Computed values

formula & space group & case & method & remark & result \\
\hline
IrV2Ti & Ama2 & (110) surface, 9.8 Å film & GGA-PBEsol & - & work function Φ 4.12 eV \\
TiHf4N5 & I4/m & (110) surface, 10.0 Å film & r²SCAN & - & near-Fermi-level density of states (DOS, window half-width ≈ 0.2 eV) 0.398 states/eV per atom \\
TaNb5Mo6 & C2/m & Mn substituting for Nb (site 3 of 3), 1 in 10 & SevenNet-l3i5 (machine-learned potential) & - & energy of substitution 0.41 eV \\
Rh7Sc4Ge6 & Im-3m & Si_Ge, 1 in 12 & PET-OMat-S (machine-learned potential) & - & energy of substitution -0.41 eV \\
ZrScP2 & R-3m & V_Sc^0, 52-atom cell, from the pure elements & PET-MAD-S 1.6 (machine-learned potential) & - & E_f 3.39 eV \\
K2PtCl6-type potassium hexahydridosilicate & - & O_H, 1 in 24 & HSE & doubtful: the moment doesn't fit the electron count, so bands are partly filled on this k-mesh & theoretical max. energy gap near EF 2.967 eV; theoretical highest occupied to lowest unoccupied eigenvalue gap 0.000 eV; total spin moment per cell 0.803 μB; maximum spin magnetic moment on a single atom 0.109 μB \\
Rh6ScAs4 & P-6m2 & V_Rh^0 (11-fold site), 33-atom cell, from the pure elements & r²SCAN & - & E_f 0.77 eV \\
Hf4C3 & R-3m & (10-11) surface, 14.1 Å film & r²SCAN & - & near-Fermi-level density of states (DOS, window half-width ≈ 0.2 eV) 0.556 states/eV per atom \\
CuPdV2 & P4/mmm & - & AM05 & - & near-Fermi-level density of states (DOS, window half-width ≈ 0.4 eV) 1.033 states/eV per atom \\
In2Ti3Se6 & C2/m & (010) surface, 5.3 Å film & GGA-PBEsol & - & theoretical band gap 0.00 eV \\
KLi2SbSe4 & I-42m & (100) surface, 10.5 Å film & HSE & - & IP 6.44 eV \\
HfSiC2 & P-4m2 & neutral Li interstitial, 32-atom cell, from the pure elements & HSE & doubtful: it includes the strain energy of another functional's geometry & E_f -0.14 eV \\